Simulation summary

## the aqueous cleavage of the Si-N bond of Si(NH2)(OH)2-NH2 (a cluster model of silicon nitride) by F⁻, 3 further explicit waters, etchant at 1 mol/L, associative path
DLPNO-CCSD(T)/CBS//B3LYP-D4 plus ωB97M-V/SMD solvation results
remark: this method missed its lab check; in ωB97M-V/SMD it lies below a neighboring minimum, so is no barrier from that side
Gibbs energy of the third transition state relative to the separated reactants (H transfer, 25 °C): 34.3 kJ/mol

## aqueous cleavage of the Si-F bond of Si(OSiH3)3-F (a cluster model of fluorinated SiO2) by water, associative mechanism, in pure water, 3 extra water molecules treated explicitly
ωB97M-V/C-PCM//B3LYP-D4 results
remark: this method missed its lab check; in ωB97M-V/SMD it lies below a neighboring minimum, so is no barrier from that side
Gibbs energy of the third transition state relative to the separated reactants (H transfer, 25 °C): 63.5 kJ/mol

## aqueous cleavage of the Si-N bond of Si(SiH3)(NH2)2-NHSiH3 (a cluster model of silicon-rich nitride) by F⁻, microsolvated by 3 extra waters, 1 mol/L etchant, associative route
r2SCAN-D4/SMD//B3LYP-D4 results
remark: this method missed its lab check; the vibrations don't confirm a saddle
Gibbs energy of the third transition state relative to the separated reactants (Si-N breaks, 25 °C): 69.2 kJ/mol

## H3O⁺-assisted cleavage of the Si–N bond of Si(NHSiH3)2(NH2)-NH2 (a Si3N4 model cluster) by HF in water, with 3 extra water molecules treated explicitly, 1 mol L⁻¹ preassembled etchant, via an associative pathway
PBE0-D3(BJ)/SMD//B3LYP-D4 results
remark: this method missed its lab check; no saddle was found, so a constrained structure stands in for it
Gibbs energy of the third transition state relative to the separated reactants (Si-N breaks, 25 °C): -55.0 kJ/mol

## HF2⁻-induced splitting of the Si–N bond of the water-solvated silicon nitride cluster Si(NH2)F2-NHSiH3, microsolvated by 3 extra waters, 1 mol/L etchant, associative route
DLPNO-CCSD(T)/CBS//B3LYP-D4 plus ωB97M-V/SMD solvation results
remark: this method missed its lab check; no saddle was found, so a constrained structure stands in for it
Gibbs energy of the third transition state relative to the separated reactants (Si-N breaks, 25 °C): 15.5 kJ/mol

## aqueous-phase reaction of two molecules of HF with the low-k SiCOH model cluster Si(CH3)(OH)2–OSiH3 that breaks the Si–O bond, with 3 extra water molecules treated explicitly, 1 mol L⁻¹ preassembled etchant, via an associative pathway
PBE0-D3(BJ)/SMD//B3LYP-D4 results
remark: this method missed its lab check; in ωB97M-V/SMD it lies below a neighboring minimum, so is no barrier from that side
Gibbs energy of the third transition state relative to the separated reactants (Si-O breaks, 25 °C): 51.0 kJ/mol

## aqueous Si–N bond cleavage in SiF3-NHSiH3 (Si3N4 cluster model) by H2O with the assistance of HF, microsolvated by 3 extra waters, 1 mol/L etchant, associative route
r2SCAN-D4/SMD//B3LYP-D4 results
remark: this method missed its lab check; no saddle was found, so a constrained structure stands in for it
Gibbs energy of the third transition state relative to the separated reactants (Si-N breaks, 25 °C): -5.0 kJ/mol

## water attack on the SiN_x model cluster Si(NH2)2F-NHSiH3 in the aqueous phase with rupture of the Si–N bond, associative mechanism, in pure water, 2 extra water molecules treated explicitly
LC-ωPBE-D3(BJ)/SMD//B3LYP-D4 results
remark: this method missed its lab check; in ωB97M-V/SMD it lies below a neighboring minimum, so is no barrier from that side
Gibbs energy of the third transition state relative to the separated reactants (H transfer, 25 °C): 24.5 kJ/mol
Gibbs energy of the fourth transition state relative to the separated reactants (H transfer, 25 °C): 22.8 kJ/mol

## the aqueous cleavage of the Si-O bond of Si(OH)F2-OSiH3 (a cluster model of SiO2) by HF2⁻, 4 further explicit waters, etchant at 1 mol/L, associative path
r2SCAN-D4/SMD//B3LYP-D4 results
remark: this method missed its lab check; in ωB97M-V/SMD it lies below a neighboring minimum, so is no barrier from that side
Gibbs energy of the third transition state relative to the separated reactants (H transfer, 25 °C): -14.7 kJ/mol

## HF-induced splitting of Si(SiH3)2(OH)-GeH3 (SiGe model cluster) at its Si–Ge bond under aqueous conditions, microsolvated by 3 extra waters, 1 mol/L etchant, associative route
LC-ωPBE-D3(BJ)/SMD//B3LYP-D4 results
remark: this method missed its lab check; in ωB97M-V/SMD it lies below a neighboring minimum, so is no barrier from that side
Gibbs energy of the third transition state relative to the separated reactants (2 H transfers, 25 °C): 74.4 kJ/mol

## the aqueous cleavage of the Si-Si bond of SiH2(OH)-SiH2PH2 (a cluster model of phosphorus-doped silicon) by HF2⁻, 3 further explicit waters, etchant at 1 mol/L, associative path
r2SCAN-D4/SMD//B3LYP-D4 results
remark: this method missed its lab check; in ωB97M-V/SMD it lies below a neighboring minimum, so is no barrier from that side
Gibbs energy of the third transition state relative to the separated reactants (3 H transfers, 25 °C): 34.6 kJ/mol

## the aqueous cleavage of the Sb-O bond of Sb(OH)2-OSb(OH)2 (a cluster model of the native oxide of a III-V compound of Sb) by HF, 3 further explicit waters, etchant at 1 mol/L, associative path
ωB97M-V/C-PCM//B3LYP-D4 results
remark: this method missed its lab check; no saddle was found, so a constrained structure stands in for it
Gibbs energy of the third transition state relative to the separated reactants (Sb-O breaks, 25 °C): 12.3 kJ/mol

## breaking of the silicon–silicon bond in Si(GeH3)(SiH3)(OH)-SiH3 (a molecular model of SiGe) by the F⁻ ion in water, microsolvated by 3 extra waters, 1 mol/L etchant, associative route
ωB97M-V/SMD//B3LYP-D4 results
remark: this method missed its lab check; in ωB97M-V/SMD it lies below a neighboring minimum, so is no barrier from that side
Gibbs energy of the third transition state relative to the separated reactants (H transfer, 25 °C): 50.9 kJ/mol

## aqueous Si–N bond cleavage in Si(NH2)2F-NH2 (Si3N4 cluster model) by H2O with the assistance of H3PO4, microsolvated by 3 extra waters, 1 mol/L etchant, associative route
ωB97M-V/SMD//B3LYP-D4 results
remark: this method missed its lab check
Gibbs energy of the third transition state relative to the separated reactants (2 H transfers, 25 °C): -29.8 kJ/mol
Gibbs energy of the fourth intermediate relative to the separated reactants (adduct, 25 °C): -40.6 kJ/mol
Gibbs energy of the fourth transition state relative to the separated reactants (Si-O forms and H transfer, 25 °C): -20.3 kJ/mol
Gibbs energy of the fifth intermediate relative to the separated reactants (adduct, 25 °C): -104.6 kJ/mol
Gibbs energy of the fifth transition state relative to the separated reactants (Si-N breaks, 25 °C): -64.8 kJ/mol
Gibbs energy of the product complex relative to the separated reactants (25 °C): -103.4 kJ/mol

## reaction GeH(GeH3)F-GeH3 + H2O (Ge-Ge cleavage, aqueous, Ge cluster model), associative mechanism, in pure water, 3 extra water molecules treated explicitly
r2SCAN-D4/SMD//B3LYP-D4 results
remark: this method missed its lab check; in ωB97M-V/SMD it lies below a neighboring minimum, so is no barrier from that side
Gibbs energy of the third transition state relative to the separated reactants (H transfer, 25 °C): 117.8 kJ/mol

## aqueous Si-O scission with HF2⁻ as the etching species (SiF3-OSi(OSiH3)3 cluster for SiO2), microsolvated by 3 extra waters, 1 mol/L etchant, associative route
r2SCAN-D4/SMD//B3LYP-D4 results
remark: this method missed its lab check; in ωB97M-V/SMD it lies below a neighboring minimum, so is no barrier from that side
Gibbs energy of the third transition state relative to the separated reactants (H transfer, 25 °C): -54.2 kJ/mol

## oxidation of the Ge–Ge bond in the germanium cluster model GeF3–GeH3 by peracetic acid in aqueous solution, explicit solvation by 3 extra waters, 1 molar etchant, oxidation in more than one elementary step
ωB97M-V/C-PCM//B3LYP-D4 results
remark: this method missed its lab check; no saddle was found, so a constrained structure stands in for it
Gibbs energy of the third transition state relative to the separated reactants (Ge-O forms, 25 °C): 25.4 kJ/mol

## the aqueous cleavage of the Si-O bond of Si(OSiH3)2(NH2)-OSiH3 (a cluster model of silicon oxynitride) by HF with H3O⁺, 3 further explicit waters, etchant at 1 mol/L, its parts already together, associative path
ωB97M-V/C-PCM//B3LYP-D4 results
remark: this method missed its lab check; in ωB97M-V/SMD it lies below a neighboring minimum, so is no barrier from that side
Gibbs energy of the third transition state relative to the separated reactants (H transfer, 25 °C): -21.1 kJ/mol

## Si-Si bond cleavage in Si(OH)2F-SiH3 (a cluster model of silicon) by HF2⁻ in aqueous solution, microsolvated by 3 extra waters, 1 mol/L etchant, associative route
r2SCAN-D4/SMD//B3LYP-D4 results
remark: this method missed its lab check; in ωB97M-V/SMD it lies below a neighboring minimum, so is no barrier from that side
Gibbs energy of the third transition state relative to the separated reactants (H transfer, 25 °C): 21.0 kJ/mol

## the aqueous cleavage of the Si-N bond of Si(CH3)(NH2)2-NHSiH3 (a cluster model of SiCN) by F⁻, 3 further explicit waters, etchant at 1 mol/L, associative path
DLPNO-CCSD(T)/CBS//B3LYP-D4 plus ωB97M-V/SMD solvation results
remark: this method missed its lab check; in ωB97M-V/SMD it lies below a neighboring minimum, so is no barrier from that side
Gibbs energy of the third transition state relative to the separated reactants (Si-N breaks, 25 °C): 79.3 kJ/mol

## Ge–O bond cleavage in GeF3-OSiH3 (a cluster model of SiGe oxide) by H3PO4 in aqueous solution, microsolvated by 3 extra waters, 1 mol/L etchant, associative route
r2SCAN-D4/SMD//B3LYP-D4 results
remark: this method missed its lab check; in ωB97M-V/SMD it lies below a neighboring minimum, so is no barrier from that side
Gibbs energy of the third transition state relative to the separated reactants (H transfer, 25 °C): -59.3 kJ/mol

## Si(NH2)2F-NHSiH3 + N(CH3)4⁺/OH⁻ reaction in water (Si–N cleavage, silicon nitride cluster model), with 3 extra water molecules treated explicitly, 1 mol L⁻¹ preassembled etchant, via an associative pathway
r2SCAN-D4/SMD//B3LYP-D4 results
remark: this method missed its lab check; in ωB97M-V/SMD it lies below a neighboring minimum, so is no barrier from that side
Gibbs energy of the third transition state relative to the separated reactants (Si-N breaks, 25 °C): 17.7 kJ/mol

## aqueous cleavage of the Hf-O bond of Hf(OH)3-OHf(OH)3 (a cluster model of HfO2) by oxalic acid, 3 extra explicit H2O, [etchant] = 1 M, incoming ligand coordinates to the metal first
ωB97M-V/SMD//B3LYP-D4 results
remark: this method missed its lab check; no saddle was found, so a constrained structure stands in for it; includes the metal's uptake of water; the metal may hold too few waters; forms with a further bridge, which can be much lower, were left out
Gibbs energy of the third transition state relative to the separated reactants (Hf-O breaks, 25 °C): -90.2 kJ/mol

## Si–N bond cleavage by H2O in the hydrogen-rich nitride or polysilazane cluster model SiH(NH2)2-NHSiH3 in aqueous solution, associative mechanism, in pure water, 3 extra water molecules treated explicitly
ωB97M-V/SMD//B3LYP-D4 results
remark: this method missed its lab check; in ωB97M-V/SMD it lies below a neighboring minimum, so is no barrier from that side
Gibbs energy of the third transition state relative to the separated reactants (H transfer, 25 °C): 19.9 kJ/mol

## the aqueous cleavage of the Si-O bond of Si(OH)3-OSiH3 (a cluster model of SiO2) by HF, 6 further explicit waters, etchant at 1 mol/L, associative path
ωB97M-V/SMD//B3LYP-D4 results
remark: this method missed its lab check; in ωB97M-V/SMD it lies below a neighboring minimum, so is no barrier from that side
Gibbs energy of the third transition state relative to the separated reactants (Si-O breaks, 25 °C): 37.0 kJ/mol

## scission of the Si–N bond in a corner SiF-NH moiety of the Si4(NH)6 cage, a molecular model of silicon nitride with H substituents at the remaining corners, by aqueous F⁻, microsolvated by 3 extra waters, 1 mol/L etchant, associative route
LC-ωPBE-D3(BJ)/SMD//B3LYP-D4 results
remark: this method missed its lab check; in ωB97M-V/SMD it lies below a neighboring minimum, so is no barrier from that side
Gibbs energy of the third transition state relative to the separated reactants (Si-N breaks, 25 °C): 46.1 kJ/mol

## Si–N bond cleavage by H2O in the hydrogen-rich nitride or polysilazane cluster model SiH2(NH2)-NHSiH3 in aqueous solution, associative mechanism, in pure water, 3 extra water molecules treated explicitly
LC-ωPBE-D3(BJ)/SMD//B3LYP-D4 results
remark: this method missed its lab check; in ωB97M-V/SMD it lies below a neighboring minimum, so is no barrier from that side
Gibbs energy of the third transition state relative to the separated reactants (H transfer, 25 °C): 16.1 kJ/mol

## Si–Si bond-breaking reaction between OH⁻ and SiH(GeH3)(SiH3)-SiH3, a cluster model for SiGe, in water, microsolvated by 3 extra waters, 1 mol/L etchant, associative route
PBE0-D3(BJ)/SMD//B3LYP-D4 results
remark: this method missed its lab check; in ωB97M-V/SMD it lies below a neighboring minimum, so is no barrier from that side
Gibbs energy of the third transition state relative to the separated reactants (H transfer, 25 °C): 49.2 kJ/mol

## the aqueous cleavage of the B-N bond of B(OH)2-NHBH2 (a cluster model of boron nitride) by HF, 3 further explicit waters, etchant at 1 mol/L, associative path
ωB97M-V/SMD//B3LYP-D4 results
remark: this method missed its lab check; in ωB97M-V/SMD it lies below a neighboring minimum, so is no barrier from that side
Gibbs energy of the third transition state relative to the separated reactants (B-N breaks, 25 °C): 41.0 kJ/mol

## HF-induced splitting of Ga(OH)2(H2O)-PH2 (GaP model cluster) at its Ga–P bond under aqueous conditions, 2 extra explicit H2O, [etchant] = 1 M, incoming ligand coordinates to the metal first
ωB97M-V/C-PCM//B3LYP-D4 results
remark: this method missed its lab check; in ωB97M-V/SMD it lies below a neighboring minimum, so is no barrier from that side; includes the metal's uptake of water; the metal may hold too few waters
Gibbs energy of the third transition state relative to the separated reactants (Ga-P breaks, 25 °C): -24.0 kJ/mol

## aqueous-phase reaction of HF with SiH3–OSiH3 (hydrogen silsesquioxane cluster model) that breaks the Si–O bond, microsolvated by 3 extra waters, 1 mol/L etchant, associative route
PBE0-D3(BJ)/SMD//B3LYP-D4 results
remark: this method missed its lab check; no saddle was found, so a constrained structure stands in for it
Gibbs energy of the third transition state relative to the separated reactants (Si-O breaks, 25 °C): 30.5 kJ/mol

## H3O⁺-assisted cleavage of the Si–N bond of Si(NH2)(OH)2-NHSiH3 (a Si3N4 model cluster) by HF in water, with 3 extra water molecules treated explicitly, 1 mol L⁻¹ preassembled etchant, via an associative pathway
ωB97M-V/SMD//B3LYP-D4 results
remark: this method missed its lab check; no saddle was found, so a constrained structure stands in for it
Gibbs energy of the third transition state relative to the separated reactants (Si-N breaks, 25 °C): -55.2 kJ/mol